First-principles data

[r2SCAN+rVV10] ZrPrSb (I4/mmm): D_calc = 7.20 g cm⁻³, electronic density of states at the Fermi level N(E_F) = 0.771 per eV per atom
[r2SCAN+U] NaFe5O8 (R-3m): D_calc = 4.74 g cm⁻³, energy relative to competing phases = 34 meV atom⁻¹
[r2SCAN+rVV10] C28P20S9 (P3), without spin polarization: D_calc = 2.30 g cm⁻³, cohesive energy = 5.52 eV/atom, electronic density of states at the Fermi level N(E_F) = 0.004 per eV per atom
[r2SCAN] Cu5Ni3O8 (R-3m): D_calc = 6.20 g cm⁻³, energy relative to competing phases = 55 meV atom⁻¹, cohesive energy = 4.37 eV/atom, electronic density of states at the Fermi level N(E_F) = 0.34 per eV per atom
[r2SCAN] Mn3Co3Ga2C (P42/mmc): D_calc = 7.81 g cm⁻³, cohesive energy = 4.28 eV/atom, electronic density of states at the Fermi level N(E_F) = 0.34 per eV per atom
[r2SCAN] spinel Ni3O4: D_calc = 5.98 g cm⁻³, cohesive energy = 4.74 eV/atom, electronic density of states at the Fermi level N(E_F) = 0.45 per eV per atom
[r2SCAN+U] WMnLiCl6 (R3): D_calc = 3.59 g cm⁻³
[r2SCAN+rVV10] HgBr2 (mercuric bromide) (Cmc2_1): D_calc = 6.33 g cm⁻³, energy relative to competing phases = -134 meV atom⁻¹, cohesive energy = 1.78 eV/atom [expt.: density = 6.03 g/cm³, cohesive energy = 1.57 eV per atom (heats of formation)]
[r2SCAN+U] Co3Ru2Br12 (P31m): D_calc = 4.74 g cm⁻³, energy relative to competing phases = 7 meV atom⁻¹, electronic density of states at the Fermi level N(E_F) = 0.13 per eV per atom
[r2SCAN+D4] IrCuTe2 (P-3m1): D_calc = 10.45 g cm⁻³, electronic density of states at the Fermi level N(E_F) = 0.187 per eV per atom
[r2SCAN] Nd2Si2O7 (neodymium disilicate) (C2/m): D_calc = 4.87 g cm⁻³, energy relative to competing phases = 45 meV atom⁻¹ [expt.: Nd2Si2O7 (type A (tetragonal), P41): density = 5.38 g/cm³ (293 K, pyknometer)]
[PBE] Ti2Hf7N8Cl2 (P-3m1), without spin polarization: D_calc = 10.05 g cm⁻³, cohesive energy = 6.94 eV/atom, electronic density of states at the Fermi level N(E_F) = 0.37 per eV per atom
[r2SCAN] Ba3MnSe4 (I-43m): D_calc = 5.37 g cm⁻³, energy relative to competing phases = 155 meV atom⁻¹, cohesive energy = 4.32 eV/atom
[PBE] Zr2RbN3 (I4/mmm): D_calc = 5.28 g cm⁻³, energy relative to competing phases = -44 meV atom⁻¹, cohesive energy = 6.08 eV/atom
[r2SCAN] Ruddlesden-Popper Al2La2SrO7: D_calc = 6.09 g cm⁻³, energy relative to competing phases = 5 meV atom⁻¹, cohesive energy = 6.57 eV/atom
[PBE] Ir3ErSi2 (Imma): D_calc = 13.73 g cm⁻³, energy relative to competing phases = 40 meV atom⁻¹, electronic density of states at the Fermi level N(E_F) = 0.24 per eV per atom
[r2SCAN] beta-calcium tetraborate: D_calc = 3.35 g cm⁻³, energy relative to competing phases = 6 meV atom⁻¹, cohesive energy = 6.69 eV/atom
[r2SCAN] MnCo4Se4 (P-42m): D_calc = 5.77 g cm⁻³, energy relative to competing phases = 145 meV atom⁻¹, cohesive energy = 3.85 eV/atom, electronic density of states at the Fermi level N(E_F) = 0.45 per eV per atom
[r2SCAN] TlICl4 (Cccm): D_calc = 3.30 g cm⁻³, cohesive energy = 2.05 eV/atom
[r2SCAN] B4CO4 (Cmc2_1): D_calc = 3.08 g cm⁻³, energy relative to competing phases = 88 meV atom⁻¹, cohesive energy = 6.68 eV/atom
[r2SCAN+rVV10] HfBa2Te4 (Cmmm): D_calc = 5.23 g cm⁻³, cohesive energy = 4.52 eV/atom
[r2SCAN+D4] SF9As (P6_3): D_calc = 2.81 g cm⁻³, energy relative to competing phases = 9 meV atom⁻¹
[PBE] RhPd2Pt5 (I4/mmm): D_calc = 17.50 g cm⁻³, cohesive energy = 5.11 eV/atom, electronic density of states at the Fermi level N(E_F) = 2.12 per eV per atom
[r2SCAN+rVV10] MnAgTe2 (Fd-3m): D_calc = 7.19 g cm⁻³, cohesive energy = 3.21 eV/atom, electronic density of states at the Fermi level N(E_F) = 0.226 per eV per atom